First-principles data

HSE06 predicts that orthorhombic V₄O₉ (space group #62) (+1% uniaxial deformation along [010]) (remark: doubtful: the cells may be in different spin or electronic states, so their differences needn't come from the stated change) has an E_strain of -2.520 meV atom⁻¹ and a stress along the uniaxial loading direction (positive for tension) of 2.669 GPa.
LDA gives tetragonal CaFe₂Si₂ (space group #139) (-2% uniaxial deformation along [001]) (remark: doubtful) an atomic volume of 14 Å^3/atom.
PBEsol predicts that orthorhombic InAl₅P₆ (space group #21) (-2.25% (001) biaxial strain) has a theoretical minimum direct energy gap of 1.575 eV.
r²SCAN predicts that cubic In₄SnS₄ (space group #205) (same cell size and shape as In₄SnSe₄) has a directional harmonic mean hole mass ⟨1/mh*⟩⁻¹ of 0.526 m_0.
PBEsol gives orthorhombic Pd₂AlPb₃ (space group #42) a minimum optical phonon frequency ω_min at the Γ point (imaginary modes negative) of 45.65 cm⁻¹.
WC gives rhombohedral CuO (space group #160) (+2.4% (0001) biaxial strain) an electronic density of states near the Fermi level (within about 0.2 eV) of 1.257 states/eV per atom.
OFR2 gives tetragonal FeBi₂ (space group #140) (up-up-down-down magnetic structure) an electronic density of states near the Fermi level (within about 0.4 eV) of 0.793 states/eV per atom and a largest local spin magnetic moment μ_spin of 2.565 μB.
PBEsol gives monoclinic Hf₂O₃ (space group #12) (-0.75% uniaxial deformation along [010]) an electronic density of states near the Fermi level (within about 0.2 eV) of 0.350 states/eV per atom, an E_strain of 0.387 meV atom⁻¹ and a stress along the uniaxial loading direction (positive for tension) of -1.498 GPa.